First-principles data

Mn substituting for Si at the (011) twin boundary in MnP-type NiSi, 1.51 solute atoms per nm² / r2SCAN + Landauer transport (remark: this method missed its lab check on pure metals' clean boundaries; the solute hardly binds there; the solute's site lies off the boundary plane; what a magnetic solute adds depends strongly on the functional; may not be converged) / specific resistance of one spin channel alone (spin up): 4.52 fΩ m² / specific resistance of one spin channel alone (spin down): 4.49 fΩ m²
CsCl-type NiAl bicrystal with Co-for-Al substitution at its Σ5 (210)[001] symmetric tilt boundary, solute coverage of 5.45 nm⁻² / r2SCAN + Landauer transport (remark: this method missed its lab check on pure metals' clean boundaries; what a magnetic solute adds depends strongly on the functional; may not be converged) / specific resistance of one spin channel alone (spin up): 1.97 fΩ m² / specific resistance of one spin channel alone (spin down): 3.03 fΩ m²
Co substituting for Al at the Σ11 (113)[1-10] symmetric tilt grain boundary of L1₂ Al3Sc, solute coverage of 1.81 nm⁻² / LDA + Landauer transport (remark: the same calculation in r2SCAN missed its lab check on pure metals' clean boundaries; the solute hardly binds there; the solute's site lies off the boundary plane; what a magnetic solute adds depends strongly on the functional; the functionals differ on the solute's moment; may not be converged; its magnetic state is unsure) / specific resistance of one spin channel alone (spin up): 3.74 fΩ m² / specific resistance of one spin channel alone (spin down): 3.74 fΩ m²